DFT results

Calculations on RbYIn$_2$I$_6$ (rubidium yttrium indium iodide) [R3] with SevenNet-l3i5 (machine-learned potential) (remark: doubtful: it relaxed to a cell whose proportions differ from the given one's by over 8%) yield a Voigt–Reuss–Hill shear modulus of 1.89 GPa, a Hill-averaged Young's modulus of 5.04 GPa, a C11 of 7.03 GPa, a C12 of 3.85 GPa, a C13 of 4.15 GPa and a C33 of 6.14 GPa.
Calculations on Cd$_6$S$_5$Se [P31m] with Stillinger-Weber (force field) yield a Voigt–Reuss–Hill shear modulus of 39.73 GPa, a Hill-averaged Young's modulus of 97.56 GPa, a C11 of 114.8 GPa, a C12 of 34.44 GPa, a C13 of 30.03 GPa and a C33 of 119.2 GPa.
Calculations on Te (tellurium) [P4$_1$] with LDA yield a Voigt–Reuss–Hill shear modulus of 20.91 GPa, a Hill-averaged Young's modulus of 48.63 GPa and a ν$_{VRH}$ of 0.163. Measurements on Te (A8, P3121) find a shear modulus of 16.7 GPa and a Young's modulus of 41.2 GPa. Measurements on Te (hexagonal, P3121) find a Poisson's ratio of 0.33.
Calculations on Cs$_3$MoO$_8$ (cesium molybdenum oxide) [I$\bar{4}$2m] with PET-OMat-S (machine-learned potential) yield a Voigt–Reuss–Hill shear modulus of 9.83 GPa, a Hill-averaged Young's modulus of 26.12 GPa, a C11 of 52.75 GPa, a C12 of 18.31 GPa, a C13 of 14.99 GPa and a C33 of 33.52 GPa.